crystal; system; functional; spin density summed over the first reactant's atoms
transition state of the gas-phase silylation Ni(tmeda)Cl2 + Si2H6 → Ni(tmeda)(SiH3)Cl + SiH3Cl; "triplet path; tmeda: tetramethylethylenediamine"; ωB97X-D3(BJ); 1.77
reactant complex of the gas-phase reaction MoH2Cp2 + Si(OSiH3)3 → MoHCp2 + SiH(OSiH3)3; "doublet; second reactant: a molecular model of an E′ centre, which is a threefold Si with an unpaired electron; surface modeled: silica"; ωB97X-D3(BJ); 0.97